Simulation summary

a-SiO<sub>2</sub> surface with an areal OH density of 4.1 × 10¹⁴ cm⁻², reaction O-H* + O-Ga(OH)2* → (O)2Ga(OH)* + H2O (condensation; following O-H* + GaMe3 → O-GaMe2* + CH4 and then O-GaMe2* + H2O → O-GaMe(OH)* + CH4 and then O-GaMe(OH)* + H2O → O-Ga(OH)2* + CH4; the grafted Ga is bonded to one O and one OH of the surface), computational cell spanning 1.45 nm^2 / HSE06-D3(BJ)//r2SCAN+rVV10 (remark: one patch of a glass that a learned potential made) / post-reaction slab LUMO (vs. vacuum, any volatile product removed): -1.93 eV